First-principles data

Calculations on the (010) wolframite-type magnesium tungstate surface with r2SCAN+U yield a surface energy of 0.7 J/m². With r2SCAN, we obtain for the (112̄2) 6H-perovskite Ba₃MgIr₂O₉ surface a surface energy of 1.0 J/m². Calculations on the (111) Cr3Si-type V₃As surface with r2SCAN yield a surface energy of 2.5 J/m². With LDA, we obtain for the (010) orthorhombic Ba1 Ge1 Na1 surface [Cmcm] a surface energy of 0.3 J/m².